First-principles data

Q: What does PBEsol ΔSCF on HSE06 geometries give for a Si atom (bonded to 1 H at 1.48 Å, 2 Si at 2.34 Å and 1 Ge at 2.35 Å; 0.9 Å into the Si0.75Ge0.25 from the interface) in a stack of SiO<sub>2</sub>/Si<sub>0.75</sub>Ge<sub>0.25</sub>(110) strained to Si (remark: atoms' shifts narrowly missed their lab check; one small model of the interface; the frozen core made Si's shifts 12% too large in test molecules)?
A: The Si 2p core-level shift with respect to the mean binding energy in the Si<sub>0.75</sub>Ge<sub>0.25</sub> interior is -0.25 eV, the initial-state shift ΔE<sub>B</sub> of the Si 2p level relative to its mean in the interior of the Si<sub>0.75</sub>Ge<sub>0.25</sub> is -0.56 eV and the electronic relaxation contribution to the Si 2p BE shift from the average over interior silicon atoms of the Si<sub>0.75</sub>Ge<sub>0.25</sub> is 0.31 eV.

Task: estimate the PBEsol ΔSCF on HSE06 geometries result for a Si atom (bonded to 2 O at 1.64 to 1.65 Å and 2 Si at 2.37 to 2.41 Å; 2.9 Å from the defect's centre; 0.6 Å into the Si from the interface) at interstitial H (charge +1; 1.7 Å into the amorphous Si4O5N2 from the interface) in a stack of Si<sub>4</sub>O<sub>5</sub>N<sub>2</sub>-on-silicon system with (001) substrate orientation (remark: atoms' shifts narrowly missed their lab check; one small model of the interface; the frozen core made Si's shifts 12% too large in test molecules).
Answer: Si 2p BE shift vs. the same atom without the defect 0.48 eV, initial-state term of ΔE<sub>B</sub>(Si 2p) relative to the same atom in the defect-free model 0.55 eV and contribution of final-state screening to the silicon 2p XPS shift compared with the same atom without the defect -0.07 eV